DFT results

Task: estimate the r²SCAN result for Si on Hf's site next to interstitial Cu in monoclinic HfO2 in P21/c (charge +1) (remark: such values missed their lab check, which had only other elements).
Answer: initial-state Hf 4f binding-energy shift from the perfect crystal (one atom 3.2 Å from the defect's centre) 0.20 eV, initial-state Hf 4f binding-energy shift from the perfect crystal (one atom 3.4 Å from the defect's centre, the lower in value of 2 sorts there) 0.13 eV, initial-state Hf 4f binding-energy shift from the perfect crystal (one atom 3.4 Å from the defect's centre, the higher in value of 2 sorts there) 0.55 eV, initial-state Hf 4f binding-energy shift from the perfect crystal (one atom 3.6 Å from the defect's centre) 0.13 eV and initial-state Hf 4f binding-energy shift from the perfect crystal (one atom 3.9 Å from the defect's centre) 0.24 eV